{"compound": "CaMgAl4 intermetallic", "space_group": "F-43m, no. 216", "method": "PET-OMAD-S (machine-learned potential)", "longitudinal wave speed c_L in a polycrystal [km/s]": 5.891, "isotropic aggregate V_S [km/s]": 2.945, "elastic Debye temperature θ_D [K]": 363.9}
{"compound": "MgCd3Hg2Se2Te4", "space_group": "P1", "method": "GGA-PBEsol", "remark": "doubtful: it relaxed to a cell whose proportions differ from the given one's by over 8%", "longitudinal wave speed c_L in a polycrystal [km/s]": 3.163, "isotropic aggregate V_S [km/s]": 1.503, "elastic Debye temperature θ_D [K]": 158.7}
{"compound": "zinc blende silicon carbide", "method": "GGA-PBEsol", "longitudinal wave speed c_L in a polycrystal [km/s]": 12.10, "isotropic aggregate V_S [km/s]": 7.629, "elastic Debye temperature θ_D [K]": 1147, "experiment": "longitudinal speed of sound = 11.2 km/s (cubic), Debye temperature = 1200 K (3C, 300 K); SiC (phase not stated): transverse speed of sound = 7.6 km/s (macroscopically isotropic)"}
{"compound": "Mg2LaYNi4Ga4", "space_group": "C2/m, no. 12", "method": "GGA-PBEsol", "longitudinal wave speed c_L in a polycrystal [km/s]": 4.662, "isotropic aggregate V_S [km/s]": 2.316, "elastic Debye temperature θ_D [K]": 301.3}
{"compound": "YbPdAu4 intermetallic", "space_group": "F-43m, no. 216", "method": "GGA-PBEsol", "longitudinal wave speed c_L in a polycrystal [km/s]": 3.550, "isotropic aggregate V_S [km/s]": 1.734, "elastic Debye temperature θ_D [K]": 218.7}
{"compound": "InGaAlSb2As", "space_group": "Cc", "method": "MACE-MPA-0 (machine-learned potential)", "longitudinal wave speed c_L in a polycrystal [km/s]": 4.011, "isotropic aggregate V_S [km/s]": 2.176, "elastic Debye temperature θ_D [K]": 234.2}
{"compound": "IrZn6 intermetallic", "space_group": "Fm-3m, no. 225", "method": "PET-MAD-S 1.6 (machine-learned potential)", "longitudinal wave speed c_L in a polycrystal [km/s]": 4.555, "isotropic aggregate V_S [km/s]": 2.452, "elastic Debye temperature θ_D [K]": 331.4}
{"compound": "Ni6SnPb intermetallic", "space_group": "Cmmm, no. 65", "method": "GGA-PBEsol", "longitudinal wave speed c_L in a polycrystal [km/s]": 4.858, "isotropic aggregate V_S [km/s]": 2.331, "elastic Debye temperature θ_D [K]": 333.7}
{"compound": "NbFeCoSi", "space_group": "F-43m", "method": "MACE-MPA-0 (machine-learned potential)", "longitudinal wave speed c_L in a polycrystal [km/s]": 6.907, "isotropic aggregate V_S [km/s]": 3.018, "elastic Debye temperature θ_D [K]": 441.4}
{"compound": "HfWSi", "space_group": "Ima2", "method": "GGA-PBEsol", "longitudinal wave speed c_L in a polycrystal [km/s]": 5.170, "isotropic aggregate V_S [km/s]": 2.901, "elastic Debye temperature θ_D [K]": 381.5}
{"compound": "lithium lutetium ruthenium hydride LiLuRuH6", "space_group": "F-43m, no. 216", "method": "PET-OMAD-S (machine-learned potential)", "longitudinal wave speed c_L in a polycrystal [km/s]": 4.362, "isotropic aggregate V_S [km/s]": 2.419, "elastic Debye temperature θ_D [K]": 396.7}
{"compound": "Ru3PdAl4 intermetallic", "space_group": "Im-3m, no. 229", "method": "GGA-PBEsol", "longitudinal wave speed c_L in a polycrystal [km/s]": 6.650, "isotropic aggregate V_S [km/s]": 3.698, "elastic Debye temperature θ_D [K]": 517.6}
{"compound": "MnCoPtAl", "space_group": "F-43m", "method": "MACE-MPA-0 (machine-learned potential)", "longitudinal wave speed c_L in a polycrystal [km/s]": 4.929, "isotropic aggregate V_S [km/s]": 2.142, "elastic Debye temperature θ_D [K]": 303.0}
{"compound": "LaYRuPd intermetallic", "space_group": "F-43m, no. 216", "method": "PET-OMat-S (machine-learned potential)", "longitudinal wave speed c_L in a polycrystal [km/s]": 3.706, "isotropic aggregate V_S [km/s]": 1.532, "elastic Debye temperature θ_D [K]": 183.6}
{"compound": "Na4GaI3Cl2", "space_group": "Cm", "method": "GGA-PBEsol", "longitudinal wave speed c_L in a polycrystal [km/s]": 3.039, "isotropic aggregate V_S [km/s]": 1.678, "elastic Debye temperature θ_D [K]": 181.3}
{"compound": "lanthanum yttrium nickel germanide LaYNi8Ge2", "space_group": "Immm, no. 71", "method": "GGA-PBEsol", "longitudinal wave speed c_L in a polycrystal [km/s]": 5.392, "isotropic aggregate V_S [km/s]": 2.796, "elastic Debye temperature θ_D [K]": 387.7}